[DFT-r2SCAN] tetragonal HfSiO4 (hafnium silicate) in I41/amd, complex formed by Si on the Hf site and a B-for-Si substitution, charge -2, Cs symmetry, local vibrational mode: the 3rd highest of 3, in a phonon gap: inclination to the c axis of the motion of the boron atom in the defect = 90 °